GaGeS (R$\bar{3}$m) / r²SCAN+D4 / smallest energy separation to the next band among states near the valence band maximum: 0.00 eV / m$_{h}$* along the lightest direction: 0.26 m_0 / splitting between the top two valence bands at the VBM: 0.00 eV / average in-plane m$_{h}$*: 0.26 m_0
ScTeBr (Pmmn) / r²SCAN+D4 / smallest energy separation to the next band among states near the valence band maximum: 0.66 eV / m$_{h}$* along the lightest direction: 0.20 m_0 / highest hole effective mass in any crystal direction: 48.62 m_0 / splitting between the top two valence bands at the VBM: 0.82 eV / hole mass anisotropy ratio m*$_{max}$/m*$_{min}$ in the layer plane: 2.3 / in-plane m*$_{h}$,min: 0.20 m_0